Simulation summary

[mBEEF] HfRuIrAl [F-43m] (remark: doubtful: the gap is so narrow that the bands may be inverted): directional harmonic mean hole mass ⟨1/mh*⟩⁻¹ = 0.099 mₑ
[LDA] Pd3Al2 [I4/mmm] (remark: doubtful: it includes the strain energy of another functional's geometry): formation energy per atom = -0.9 eV/atom
[vdW-DF] W3Cu2Al3 [P3m1]: density of states within about 0.2 eV of the Fermi energy = 0.599 states/eV per atom
[rVV10] Sc2Te2S [R-3m]: computed Eg = 0.0 eV